Q: What does LDA give for hexagonal Pd<sub>2</sub>Si<sub>3</sub> (palladium silicide) [P6<sub>3</sub>/mmc, #194] (-1.2% strain applied along the [0001] axis)?
A: The density of states within about 0.2 eV of the Fermi level is 0.267 states/eV per atom, the energy relative to the unstrained cell is 1.543 meV/atom and the uniaxial stress, positive in tension is -2.779 GPa.

Task: estimate the PBEsol result for tetragonal Hf<sub>2</sub>ZrLiN (hafnium zirconium lithium nitride) [P4/mmm, #123].
Answer: energy of formation -0.61 eV/atom

Task: estimate the HSE06 result for orthorhombic TaGa<sub>2</sub>SbO<sub>8</sub> [Cmmm, #65].
Answer: calculated band gap 3.49 eV

Task: estimate the PET-OMAD-S (machine-learned potential) result for trigonal ordered Hf<sub>0.5</sub>Ti<sub>0.5</sub>SnC<sub>2</sub> [P3m1, #156].
Answer: volume 15.2 Å³/atom

Task: estimate the r²SCAN result for tetragonal intermetallic Pd<sub>2</sub>CuIn [P4/mmm, #123].
Answer: lowest optical phonon at the zone centre (negative if imaginary) 110.6 cm⁻¹

Task: estimate the HSE06 result for Rb2AuBr [R-3m].
Answer: density 4.224 g/cm³, mean distance to the nearest neighbour 3.514 Å, lattice constant a 4.976 Å, lattice constant c 24.62 Å and mean distance from the Br site to its 6 nearest neighbours 3.496 Å

Task: estimate the MACE-MPA-0 (machine-learned potential) result for monoclinic KTlS<sub>5</sub> (potassium thallium sulfide) [Cm, #8].
Answer: lowest optical phonon at the zone centre (negative if imaginary) 39.14 cm⁻¹

Task: estimate the MACE-MPA-0 (machine-learned potential) result for tetragonal Cu<sub>2</sub>GaFeTe<sub>4</sub> (copper gallium iron telluride) [I-4, #82] (remark: without LO-TO splitting).
Answer: top optical phonon 207 cm-1